DFT results

compound	space group	case	method	remark	result
InNi$_{3}$	No. 194	-	LDA	doubtful: the average over energy may be far from the value at the Fermi level itself, and can even change the other way	spin polarization around the Fermi energy -15.53 %
FeNiPt$_{2}$	No. 119	(100) facet, d$_{slab}$ = 5.6 Å	AM05	doubtful	spin polarization around the Fermi energy -49.08 %
Ga$_{3}$MnNi$_{2}$	No. 123	(110) facet, d$_{slab}$ = 7.7 Å	N12	-	spin polarization around the Fermi energy -5.13 %; maximum local spin moment 3.179 μ_B
CdMn$_{7}$O$_{12}$	No. 204	neutral oxygen vacancy (V$_{\mathrm{O}}$), 40-site supercell	r2SCAN	doubtful: the average over energy may be far from the value at the Fermi level itself, and can even change the other way	spin polarization around the Fermi energy 77.41 %
EuHg3	P63/mmc	(0001) surface, 5.0 Å film	PBEsol	not the ground state; doubtful	spin polarization around the Fermi energy 31.68 %
AgCrTe$_{2}$	No. 166	(11$\bar{2}$0) facet, d$_{slab}$ = 3.9 Å	LDA	-	spin polarization around the Fermi energy 100 %; maximum local spin moment 3.579 μ_B
Te$_{4}$VZr	No. 10	-	TM	-	spin polarization around the Fermi energy 55.89 %; maximum local spin moment 1.514 μ_B
Cr$_{2}$O$_{8}$ScY	No. 119	(100) facet, d$_{slab}$ = 10.4 Å	HSE06	-	spin polarization around the Fermi energy 100 %; maximum local spin moment 1.573 μ_B
RhV	No. 123	cobalt dopant on a vanadium site (Co$_{\mathrm{V}}$), substituted fraction x = 1/16	r2SCAN	-	spin polarization around the Fermi energy 2.69 %; maximum local spin moment 1.675 μ_B
CaO$_{4}$Ti$_{2}$	No. 63	chromium dopant on a calcium site (Cr$_{\mathrm{Ca}}$), substituted fraction x = 1/6	r2SCAN	-	spin polarization around the Fermi energy -6.66 %; net magnetic moment of the simulation cell (spin only) 2.171 μ_B; maximum local spin moment 2.886 μ_B
ScMn2Al5	I4/mmm	(100) surface, 5.9 Å film	r2SCAN	doubtful	spin polarization around the Fermi energy -4.02 %
Mg$_{2}$O$_{4}$V	No. 227	gold dopant on a vanadium site (Au$_{\mathrm{V}}$), substituted fraction x = 1/4	vdW-DF-C09	doubtful	spin polarization around the Fermi energy 41.90 %; net magnetic moment of the simulation cell (spin only) 0.743 μ_B